DFT-HSE06 predicts that the (001) surface of Mn2VS4 in C2/m (10.4 Å film) has a computed band gap Eg of 0.00 eV.
HSE12+SOC gives trigonal Cs1 I1 O6 Pd1 in P312 a computed band gap Eg of 3.85 eV.